We ran HISS on a C dangling bond (backed by three Si) near the interface of nitrided SiO2 on 4H-SiC(11-20) (0.8 Å into the 4H-SiC from interface 2) (remark: one site in one model; shallow levels aren't counted) and found that its q(EF = E_VBM), 4H-SiC is 0.00 e and its equilibrium defect charge with EF aligned to the bottom of the conduction band of 4H-SiC is -1 e.